Simulation summary

| Crystal | Space group | Case | Functional | Remark | Result |
|---|---|---|---|---|---|
| α-aluminum(III) oxide | R-3c, No. 167 | Ca substituting for Al neighboring La substituting for Al (CaAl–LaAl), q = -1 | r2SCAN meta-GGA | such values missed their lab check | O 1s E_B(defective) − E_B(pristine) in the initial-state picture for an atom 4.1 Å from the defect centre -0.72 eV |
| monoclinic zirconium(IV) oxide | P2_1/c, No. 14 | Sc substituting for Zr neighboring Si substituting for Zr (ScZr–SiZr), q = -1 | r2SCAN meta-GGA | such values missed their lab check | O 1s E_B(defective) − E_B(pristine) in the initial-state picture for an atom 5.2 Å from the defect centre -0.34 eV; O 1s E_B(defective) − E_B(pristine) in the initial-state picture for an atom 6.2 Å from the defect centre -0.34 eV |
| baddeleyite-type hafnium(IV) oxide | - | Sr substituting for Hf neighboring the H interstitial (Sr_Hf–H_i), q = -1 | r2SCAN meta-GGA | such values missed their lab check | O 1s E_B(defective) − E_B(pristine) in the initial-state picture for an atom 3.1 Å from the defect centre -0.22 eV; O 1s E_B(defective) − E_B(pristine) in the initial-state picture for an atom 3.3 Å from the defect centre -0.05 eV; O 1s E_B(defective) − E_B(pristine) in the initial-state picture for an atom 3.4 Å from the defect centre -0.62 eV; O 1s binding energy shift from the defect-free crystal in the initial-state approximation, for one atom 3.6 Å from the defect centre (lower value of 2 site types at this distance) -0.51 eV; initial-state chemical shift of the oxygen 1s binding energy, referenced to the perfect lattice, for the atom with the higher value of 2 distinct kinds lying 3.6 Å from the centre of the defect -0.23 eV; O 1s E_B(defective) − E_B(pristine) in the initial-state picture for an atom 4.9 Å from the defect centre -0.51 eV |
| hafnium zirconate | Pc, No. 7 | La substituting for Hf neighboring an O monovacancy (LaHf–VO), polar orthorhombic, layer-by-layer Hf/Zr ordering on (001), defect charge +1, O site (nearest neighbors: 2 Hf at 2.04–2.13 Å, 1 Zr at 2.17 Å) | r2SCAN meta-GGA | such values missed their lab check | O 1s E_B(defective) − E_B(pristine) in the initial-state picture for an atom 2.4 Å from the defect centre -0.02 eV; O 1s binding energy shift from the defect-free crystal in the initial-state approximation, for one atom 2.5 Å from the defect centre (lower value of 2 site types at this distance) 0.01 eV; initial-state chemical shift of the oxygen 1s binding energy, referenced to the perfect lattice, for the atom with the higher value of 2 distinct kinds lying 2.5 Å from the centre of the defect 0.53 eV; O 1s E_B(defective) − E_B(pristine) in the initial-state picture for an atom 2.7 Å from the defect centre -0.09 eV; O 1s E_B(defective) − E_B(pristine) in the initial-state picture for an atom 2.8 Å from the defect centre -0.01 eV; O 1s E_B(defective) − E_B(pristine) in the initial-state picture for an atom 2.9 Å from the defect centre 0.34 eV |
| rhombohedral lanthanum aluminium oxide | R-3c, No. 167 | Sr substituting for La neighboring Sr substituting for La (SrLa–SrLa), q = 0 | r2SCAN meta-GGA | such values missed their lab check | O 1s E_B(defective) − E_B(pristine) in the initial-state picture for an atom 1.8 Å from the defect centre -0.30 eV; O 1s E_B(defective) − E_B(pristine) in the initial-state picture for an atom 1.9 Å from the defect centre 3.10 eV; O 1s E_B(defective) − E_B(pristine) in the initial-state picture for an atom 2.0 Å from the defect centre -0.12 eV; O 1s E_B(defective) − E_B(pristine) in the initial-state picture for an atom 2.6 Å from the defect centre 2.85 eV; O 1s E_B(defective) − E_B(pristine) in the initial-state picture for an atom 3.1 Å from the defect centre -0.17 eV; O 1s E_B(defective) − E_B(pristine) in the initial-state picture for an atom 3.2 Å from the defect centre 0.10 eV |
| hexagonal lanthanum sesquioxide | P-3m1, No. 164 | Al substituting for La neighboring the H interstitial (Al_La–H_i), q = +1 | r2SCAN meta-GGA | such values missed their lab check | O 1s E_B(defective) − E_B(pristine) in the initial-state picture for an atom 1.5 Å from the defect centre 0.26 eV; O 1s E_B(defective) − E_B(pristine) in the initial-state picture for an atom 1.6 Å from the defect centre 0.24 eV; O 1s E_B(defective) − E_B(pristine) in the initial-state picture for an atom 2.2 Å from the defect centre 1.56 eV; O 1s E_B(defective) − E_B(pristine) in the initial-state picture for an atom 2.7 Å from the defect centre 0.22 eV; O 1s E_B(defective) − E_B(pristine) in the initial-state picture for an atom 2.8 Å from the defect centre 0.34 eV; O 1s E_B(defective) − E_B(pristine) in the initial-state picture for an atom 3.5 Å from the defect centre -0.22 eV |
| β-gallium sesquioxide | C2/m, No. 12 | In substituting for Ga neighboring a native O interstitial (In_Ga–O_i), charge -2, O position with CN 3 and d(O–Ga) = 1.84–1.94 Å, plus Ga position with CN 6 and d(Ga–O) = 1.94–2.07 Å | r2SCAN meta-GGA | such values missed their lab check | O 1s E_B(defective) − E_B(pristine) in the initial-state picture for an atom 3.3 Å from the defect centre -0.93 eV; O 1s E_B(defective) − E_B(pristine) in the initial-state picture for an atom 3.4 Å from the defect centre -1.25 eV; O 1s E_B(defective) − E_B(pristine) in the initial-state picture for an atom 3.5 Å from the defect centre -0.60 eV; O 1s E_B(defective) − E_B(pristine) in the initial-state picture for an atom 3.6 Å from the defect centre -0.71 eV; O 1s E_B(defective) − E_B(pristine) in the initial-state picture for an atom 3.7 Å from the defect centre -1.14 eV |
| HfSiO4 | I41/amd | La on Hf's site next to Si on Hf's site, charge -1 | r2SCAN meta-GGA | such values missed their lab check | O 1s binding energy shift from the defect-free crystal in the initial-state approximation, for one atom 1.3 Å from the defect centre (lower value of 2 site types at this distance) 0.05 eV; initial-state chemical shift of the oxygen 1s binding energy, referenced to the perfect lattice, for the atom with the higher value of 2 distinct kinds lying 1.3 Å from the centre of the defect 0.23 eV; O 1s E_B(defective) − E_B(pristine) in the initial-state picture for an atom 2.5 Å from the defect centre 0.71 eV; O 1s E_B(defective) − E_B(pristine) in the initial-state picture for an atom 2.7 Å from the defect centre -0.69 eV; O 1s E_B(defective) − E_B(pristine) in the initial-state picture for an atom 2.9 Å from the defect centre -1.33 eV; O 1s E_B(defective) − E_B(pristine) in the initial-state picture for an atom 3.0 Å from the defect centre -0.72 eV |